{"formula": "MgO", "sg": "Fm-3m", "case": "Ni on Mg's site, charge +1, spin 1/2, about D4h symmetry", "xc": "hybrid DFT (HSE06)", "net spin on all the Mg atoms [electrons]": 0.01, "net spin on all the Ni atoms [electrons]": 0.93, "net spin on all the O atoms [electrons]": 0.06}
{"formula": "bare Ni(111) surface", "case": "ordered monolayer of the alcohol C10H5F17O (R-OH → RO* + ½ H2, R = 1H,1H,2H,2H-perfluorodecyl), 2.4 molecules/nm², 1 per cell", "xc": "r2SCAN+rVV10 on rev-vdW-DF2 geometries", "remark": "this kind of calculation missed its lab check; such changes were mostly too negative", "change in work function on coating [eV]": -0.58}
{"formula": "anatase TiO2 (I41/amd) with Sb on 1.56% of the Ti sites (4.6×10²⁰ cm⁻³)", "case": "periodic array of neutral dopants, at the undoped r2SCAN lattice, no spin-orbit coupling", "xc": "LAK on r2SCAN geometries", "remark": "the same calculation in HSE06 missed its lab check", "optical effective mass along c (undoped host with as many electrons in rigid bands) [m_e]": 5.13, "optical effective mass perpendicular to c (undoped host with as many electrons in rigid bands) [m_e]": 0.563}
{"formula": "16-formula-unit anatase TiO2 cell containing 1 Zn_Ti and 2 F_O", "case": "most stable ordering identified (P-4m2), optimized at zero stress, undistorted anatase axes labeled so that a ≤ b, single-domain state at 0 K and fixed strain", "xc": "DFT (LDA)", "remark": "the same calculation in r2SCAN+rVV10 missed its lab check", "permittivity between fields of ±1 MV/cm (along b)": 47.9, "polarization induced by 1 MV/cm (along b) [μC/cm²]": 4.16, "energy density stored at 1 MV/cm (along b) [J/cm³]": 2.08}
{"formula": "the reactant complex of the gas-phase protolysis Al(CH3)(OH)Cl + H2O → Al(OH)2Cl + CH4", "case": "singlet", "xc": "ωB97X-D3(BJ)", "entropy at 298 K and 1 bar relative to the separated reactants [J/(mol K)]": -134.7, "total Hirshfeld charge on the first reactant's atoms [e]": -0.27}
{"formula": "monoclinic HfO2", "sg": "P21/c", "case": "C on O's site next to W on Hf's site, in its lowest form at each charge", "xc": "DD-r2SCAN", "remark": "the supercell may bias an open shell's anisotropy; not checked against measurements", "lowest principal value of the elastic dipole (positive if it expands the crystal) (charge -2, Fermi level at the valence band top) [eV]": 1.7, "middle principal value of the elastic dipole (positive if it expands the crystal) (charge -2, Fermi level at the valence band top) [eV]": 4.6, "highest principal value of the elastic dipole (positive if it expands the crystal) (charge -2, Fermi level at the valence band top) [eV]": 14.6}
{"formula": "cubic Ir-Al compound IrAl", "sg": "No. 221", "case": "vacancy-mediated migration of Pt, occupying the Ir lattice site, associated with a missing Ir atom", "xc": "optB86b-vdW on r2SCAN geometries", "remark": "not checked against measurements", "solute-vacancy binding energy (positive if they attract) [eV]": 0.14}
{"formula": "HCOOH* → COOH* + H* on Ru(0001) precovered with 5.9 CO/nm²", "case": "in-plane cell area 1.02 nm²", "xc": "harmonic transition-state theory on rev-vdW-DF2", "remark": "this method missed its lab check on clean surfaces' barriers; the barrier may be too high, as the path starts above the reactants' lowest state; any barrier to entering the layer is left out", "log10 of the reaction probability per collision from the gas (300 °C, if the layer doesn't block it)": -0.1}
{"formula": "V_O–2H complex near the Al2O3/GaN(0001) interface", "case": "2.7 Å inside the a-Al2O3 layer, measured from interface 1 with the Ga-face (0001) of GaN", "xc": "hybrid DFT (HSE06)", "remark": "one site in one model; the passivant doesn't stay bonded at the defect; the defect moves or rebonds away from this site", "net spin moment (charge state +3) [μB]": 1, "largest Hirshfeld spin of one atom, on Ga (charge state +3) [μB]": 0.34}
{"formula": "OH⁻-driven Si-O bond-breaking step of Si(CH3)2-O within the low-k organosilicate model ring Si(CH3)2O(SiH2O), in water", "case": "3 extra explicit H2O, [etchant] = 1 M, direct route, no adduct", "xc": "LC-ωPBE-D3(BJ)/SMD//B3LYP-D4", "remark": "this method missed its lab check; the change with temperature is unreliable", "log10 of the Eyring rate per bond in s⁻¹ (80 °C, 1 mol/L of etchant)": 5.2}
{"formula": "amorphous Ga-Zn mixed oxide with a molar Ga-to-Zn ratio of 2:1", "case": "O atom (bonded to 2 Ga and 1 Zn; 2.56 Å from the defect) at an O vacancy (charge +2; the missing O was bonded to 3 Ga; nearest metals Ga at 2.1 Å, Ga at 2.1 Å, Ga at 2.6 Å, Ga at 2.8 Å and Zn at 2.9 Å)", "xc": "DFT (r2SCAN)", "remark": "such values missed their lab check; a learned potential made the glass", "quadrupole coupling C_Q of ¹⁷O [MHz]": 4.81, "field-gradient asymmetry η": 0.61}
{"formula": "amorphous In-Zn oxide (In:Zn = 1:2)", "case": "O atom (bonded to 4 Zn; 2.99 Å from the defect) at an O vacancy holding one H (charge +1; as H on metal; the missing O was bonded to 2 In and 2 Zn; nearest metals Zn at 2.0 Å, In at 2.1 Å, Zn at 2.1 Å, In at 2.5 Å and Zn at 2.9 Å)", "xc": "DFT (r2SCAN)", "remark": "such values missed their lab check; a learned potential made the glass", "quadrupole coupling C_Q of ¹⁷O [MHz]": 2.69, "field-gradient asymmetry η": 0.23}
{"formula": "gaseous IrH(O)(CO)3", "xc": "ωB97X-D3(BJ)", "remark": "a species has a lower, rearranged form", "dipole moment [D]": 3.43}
{"formula": "Zn_Hf near the a-HfO2/a-InGa3Zn2O8 interface", "case": "layer: amorphous InGa3Zn2O8, distance from interface 1: 0.1 Å, bonded atoms: 6 O", "xc": "hybrid DFT (HSE06)", "remark": "one site in one model; includes a wider rearrangement of the stack; involves a charge at which the stack's own anions bond to each other; not converged with the cell's size; this method missed its lab check", "effective correlation energy U (charge +1) [eV]": 1.47, "effective correlation energy U (charge 0) [eV]": 0.02}
{"formula": "Si", "case": "Zn–Co complex (Zn_Si–Co_i), charge 0, spin 1/2, about Cs symmetry, nucleus: Si with 4 Si at 2.36 to 2.39 Å and 1 Co at 2.84 Å, 2.84 Å from the atom with the most spin", "xc": "hybrid DFT (HSE06)", "remark": "the ground state is unsure; may be spin-contaminated", "net spin on the atom (in its Voronoi cell) [electrons]": -0.004, "net s spin on the atom (in its PAW sphere) [electrons]": 0.002, "net p spin on the atom (in its PAW sphere) [electrons]": -0.004, "net d spin on the atom (in its PAW sphere) [electrons]": 0.002}
{"formula": "S/Ag(111) with 6.9 S atoms nm⁻² adsorbed on the originally clean surface", "case": "surface area of 0.86 nm² per cell", "xc": "r2SCAN+rVV10", "remark": "a rebuilt layer, which a real surface needn't reach", "mean Bader charge before the modification (lifted surface Ag bonded to 2 S of the added atoms) [e]": -0.02, "mean Bader charge after the modification (lifted surface Ag bonded to 2 S of the added atoms) [e]": 0.35, "mean length of the intact back bonds to Ag before the modification (lifted surface Ag bonded to 2 S of the added atoms) [Å]": 2.883, "mean length of the intact back bonds to Ag after the modification (lifted surface Ag bonded to 2 S of the added atoms) [Å]": 3.027}